Simulation summary

At the r2SCAN level, the yttrium magnesium sulfide Y4MgS7 (Cm, #8) shows an atomic volume of 22.1 A^3/atom.
At the r²SCAN+rVV10 level, Cs4AsI (Pmc21) shows a net magnetization of 0.00 μ_B/atom.
At the r2SCAN level, the magnesium beryllium hydride Mg2BeH6 (P-1, #2) shows a calculated density of 1.24 g/cm3, a decomposition energy (negative if stable) of 28 meV atom⁻¹ and an E_coh of 2.54 eV atom⁻¹.
At the PBE level, the potassium magnesium hydride KMgH3 (Pm-3m, #221) shows a calculated density of 1.69 g/cm3, a decomposition energy (negative if stable) of -26 meV atom⁻¹ and an E_coh of 2.09 eV atom⁻¹.
According to Slack's formula on r²SCAN's elastic constants, the protactinium cobalt germanide PaCoGe (F-43m, #216) has a lattice thermal conductivity estimated with the Slack equation at 300 K of 9.6 W/(m K).
At the r²SCAN+U level, the barium molybdenum oxide BaMoO3 (P4/mmm, #123) shows a site magnetic moment (max.) of 1.04 μ_B, a magnetization of 0.00 T and an energy gain of the FM state over the most stable alternative spin configuration of -134 meV per magnetic atom.
According to HSE06, Ce4BiO4I (P4/mmm, #123) has a theoretical E_gap of 0.00 eV.
At the r²SCAN+U level, the calcium molybdenum fluoride CaMoF6 (Fm-3m, #225) shows a net magnetization of 0.00 μ_B/atom.
At the r2SCAN level, the lithium hafnium cobalt hydride LiHfCo2H6 (Fm-3m, #225) shows a bulk modulus of 155 GPa.
According to r2SCAN, Zn2MoPN5 (Cc) has an atomic volume of 13.2 A^3/atom.
According to r²SCAN+U, Mg2NiFeO4 (Imma) has a net magnetization of 0.75 μ_B/atom.
According to r²SCAN+rVV10, 2H-AgNiO2 (P63/mmc) has a theoretical E_gap of 0.00 eV.